DFT results

| compound | case | functional | remark | Δ_rH(298 K) [eV] |
|---|---|---|---|---|
| the reaction 2 MoOCl3(g) + 4 HI(g) → Mo(s) + MoO2Cl2(g) + 2 I2(g) + 4 HCl(g) | - | ωB97M(2) with measured sublimation enthalpies | the same calculation in ωB97M-V missed its lab check | -0.02 |
| reaction 1/2 [RuF5]2(g) + 5/6 B2H6(g) → Ru(s) + 5/3 BF3(g) + 5/2 H2(g) | - | ωB97M(2) with measured sublimation enthalpies | the same calculation in ωB97M-V missed its lab check | -10.06 |
| the reaction Ir(C2H4)2Cp(g) + 1/2 H2(g) → Ir(s) + CpH(g) + 2 C2H4(g) | - | ωB97M-V with measured sublimation enthalpies | this method missed its lab check | 0.06 |
| reaction 5 Ni(tmeda)Cl2(g) + 3 AlI3(g) → Ni5Al3(s) + 4 tmeda(g) + 2 C2H2(g) + 2 HCN(g) + 9/2 I2(g) + 10 HCl(g) | tmeda: tetramethylethylenediamine | ωB97M(2) with measured sublimation enthalpies and rev-vdW-DF2's formation energy of the solid | the same calculation in ωB97M-V missed its lab check | 20.20 |
| reaction Rh(C2H4)2Cp(g) + 20 O3(g) → Rh(s) + 9 CO2(g) + 9/2 H2(g) + 20 O2(g) + 2 H2O(g) | - | CCSD(T) with measured sublimation enthalpies | - | -73.85 |
| reaction MoH2Cp2(g) + 2 SiH2I2(g) → MoSi2(s) + CpH(g) + 5/2 C2H2(g) + 5/2 H2(g) + 4 I(g) | - | CCSD(T) with measured sublimation enthalpies and rev-vdW-DF2's formation energy of the solid | - | 9.55 |
| reaction ScCp3(g) + 6 [AlH(CH3)2]2(g) → Al3Sc(s) + 3 AlCp(g) + 6 Al(CH3)3(g) + 3 H2(g) + 6 CH4(g) | - | ωB97M-V with measured sublimation enthalpies and rev-vdW-DF2's formation energy of the solid | this method missed its lab check | 3.60 |
| gas-to-solid reaction forming one WSi₂(s) from W(CO)₆(g) and 2 SiH₃CH₃(g), with 6 CO(g), 2 H₂(g) and 2 CH₄(g) as by-products | - | ωB97M-V with measured sublimation enthalpies and rev-vdW-DF2's formation energy of the solid | this method missed its lab check | 0.63 |
| reaction 2 Ni(PF3)4(g) + SiCl4(g) + 2 H2(g) → Ni2Si(s) + 8 PF3(g) + 4 HCl(g) | - | ωB97M-V with measured sublimation enthalpies and rev-vdW-DF2's formation energy of the solid | this method missed its lab check | 3.44 |
| reaction Ru(EtCp)2(g) + 1/3 Si3H8(g) → RuSi(s) + 2 cyclo[C(CHCH3)CHCHCHCH](g) + 7/3 H2(g) | - | CCSD(T) with measured sublimation enthalpies and rev-vdW-DF2's formation energy of the solid | - | 1.21 |
| reaction NbI5(g) + 17/3 SiH4(g) → NbSi2(s) + 2/3 SiHI3(g) + 3 SiH3I(g) + 13/2 H2(g) | - | CCSD(T) with measured sublimation enthalpies and rev-vdW-DF2's formation energy of the solid | - | -2.96 |
| reaction Ta((CH3)3CN)(N(CH3)2)3(g) + 2 SiH2I2(g) → TaSi2(s) + CH3C(CH2)CH3(g) + 2 CH3NCH2(g) + 2 HCN(g) + 7/2 H2(g) + 4 HI(g) | - | CCSD(T) with measured sublimation enthalpies and rev-vdW-DF2's formation energy of the solid | - | 7.53 |
| the reaction Ni(tmeda)Cl2(g) + Si3H8(g) → NiSi2(s) + tmeda(g) + SiCl2(g) + 4 H2(g) | tmeda: tetramethylethylenediamine | CCSD(T) with measured sublimation enthalpies and rev-vdW-DF2's formation energy of the solid | - | -0.42 |
| reaction Pt(CH3)2(cod)(g) + SiH3N(CH3)2(g) → PtSi(s) + CH3NCH2(g) + 5 C2H2(g) + 6 H2(g) | cod: 1,5-cyclooctadiene | ωB97M-V with measured sublimation enthalpies and rev-vdW-DF2's formation energy of the solid | this method missed its lab check | 10.64 |